Calculated properties

According to r²SCAN, PbCuScSeS2 (Cmcm) has an energy separation between the two highest valence bands of 0.10 eV.